Calculated properties

Calculations on TiC on 2.1 nm HfO2 and 0.5 nm SiO2, oxygen plane with 3 vacant, contact plane with 4 vacant, second plane with 2 N and 1 O with PBEsol yield an ideal work of separation of 9.70 J/m².